Simulation summary

Compound & Symmetry & System & Functional & Near-Fermi-level density of states (DOS, window half-width ≈ 0.4 eV) [states/eV per atom] \\
\hline
LaGa6Al & P4/mmm & - & r2SCAN+rVV10 & 0.317 \\
AuCu$_2$Zn & P4/mmm & In$_{\mathrm{Zn}}$, 1/8 substitution & r2SCAN-L & 0.302 \\
Nb3Mo2Co & P4/mmm & - & optB88-vdW & 0.932 \\
Al$_5$N$_4$P & I$\bar{4}$m2 & V$_{\mathrm{P}}^{0}$, 50-atom supercell & HISS & 0.113 \\